{"formula": "Mg2ZnO3", "case": "(001)-oriented film, approximately 13 Å thick, {100} in cubic notation", "xc": "hybrid DFT (HSE06)", "calculated E_g [eV]": 3.13}
{"formula": "LaRhSi", "sg": "P213, No. 198", "case": "Ga(Si), 1-in-8 replacement", "xc": "DFT (r2SCAN)", "DOS within ~0.4 eV of E_F [states/eV per atom]": 0.493}
{"formula": "Ti4Co7Ge6", "sg": "Im-3m", "xc": "r2SCAN+rVV10+SOC", "DOS within ~0.4 eV of E_F [states/eV per atom]": 0.733}
{"formula": "Al6PAsSb4", "sg": "P1, No. 1", "case": "Sb(As)^{×}, 48-atom supercell", "xc": "DD-r2SCANH", "calculated widest band gap in the vicinity of the Fermi level [eV]": 1.647, "calculated energy gap between occupied and unoccupied states [eV]": 1.647}
{"formula": "CaSbF6", "sg": "R-3, No. 148", "xc": "SG4", "remark": "doubtful: it includes the strain energy of another functional's geometry", "heat of formation [eV per atom]": -2.79}
{"formula": "1T-HfTe2", "sg": "P-3m1", "case": "Pb substituting for Hf, 1 in 9", "xc": "r2SCAN+rVV10", "DOS within ~0.4 eV of E_F [states/eV per atom]": 0.302}
{"formula": "BaAu2AgGa", "sg": "I-4m2, No. 119", "xc": "DFT-PBEsol", "DOS within ~0.4 eV of E_F [states/eV per atom]": 0.411}
{"formula": "LiCrS2", "sg": "C2/m, No. 12", "case": "Cr(Li)^{×}, 32-atom supercell", "xc": "hybrid DFT (HSE06)", "calculated widest band gap in the vicinity of the Fermi level [eV]": 1.084, "calculated energy gap between occupied and unoccupied states [eV]": 0.442, "total spin moment m_s of the cell [Bohr magnetons]": 5, "largest single-site spin moment (m_max) [Bohr magnetons]": 3.822}
{"formula": "Pt3Sn2SeS9", "sg": "Cm, No. 8", "case": "nanosheet, 1L", "xc": "optB88-vdW", "remark": "doubtful: it includes the strain energy of another functional's geometry", "heat of formation [eV per atom]": -0.44}
{"formula": "CeFe2P2", "sg": "I4/mmm", "case": "Y substituting for Ce, 1 in 5", "xc": "hybrid DFT (HSE06)", "DOS within ~0.4 eV of E_F [states/eV per atom]": 0.329}
{"formula": "thortveitite-type In2Si2O7", "case": "Au(In), 1-in-6 replacement", "xc": "RS-DDH", "calculated widest band gap in the vicinity of the Fermi level [eV]": 4.030, "calculated energy gap between occupied and unoccupied states [eV]": 4.030}
{"formula": "HfTi2Pt2NiAl3", "sg": "Amm2, No. 38", "xc": "BLYP", "DOS within ~0.4 eV of E_F [states/eV per atom]": 0.665}